Calculated properties

Hg4S2SeTe (space group Cm); MS0 (remark: doubtful: it includes the strain energy of another functional's geometry); formation energy: -0.02 eV/atom
SrAu3Ga2 (space group P6/mmm, hexagonal); optB86b-vdW; formation energy: -0.47 eV/atom
TaNbGe (space group Fmmm); HSE06; formation energy: -0.45 eV/atom
TaRuCoMg (space group F-43m, cubic); HSE06 (remark: doubtful: it includes the strain energy of another functional's geometry); formation energy: -0.26 eV/atom
Zn2TaN3 (space group Cmc21, orthorhombic); r²SCAN; formation energy: -0.69 eV/atom
diphosphorus trisulfide (space group P-1, triclinic); LDA (remark: doubtful: it includes the strain energy of another functional's geometry); formation energy: -0.20 eV/atom [experiment: P2S3 (phase not stated): formation enthalpy = -19.2 kcal/mol (relative to white phosphorus)]
Ti2AgCu (space group P4mm, tetragonal); HSE06; formation energy: -0.06 eV/atom
K2RbLaI6 (space group R3, rhombohedral); SevenNet-l3i5 (machine-learned potential); formation energy: -1.64 eV/atom
Hf3Zn2Ga (space group P4/mmm, tetragonal); HSE06; formation energy: -0.23 eV/atom
vacancy-ordered double perovskite rubidium hexachlorotitanate(IV); PET-MAD-S 1.6 (machine-learned potential); formation energy: -2.13 eV/atom [experiment: formation enthalpy = -1767 kJ/mol]
HfTi2PtS8 (space group C2/m, monoclinic); HSE06; formation energy: -1.21 eV/atom
Ta7Pt (space group I4/mmm, tetragonal); r²SCAN; formation energy: -0.21 eV/atom
Cu3Ge (space group P63/mmc); r²SCAN; formation energy: 0.02 eV/atom
CsNa2As (space group R-3m); HSE06; formation energy: -0.41 eV/atom
Si2GeSn (space group P3m1); r²SCAN; formation energy: 0.12 eV/atom
sodium hexafluorotantalate (space group Fm-3m, cubic); TM; formation energy: -3.21 eV/atom